With the Bethe-Salpeter equation for an X-ray absorption spectrum (on r2SCAN's bands), we obtain for orthorhombic indium(II) sulfide a cross-section at the first peak of the S K edge by the Bethe-Salpeter equation of 0.24 Mb.
With r2SCAN+rVV10, we obtain for cubic Lu2MgSe4 in Fd-3m, cubic a bulk modulus of 61 GPa.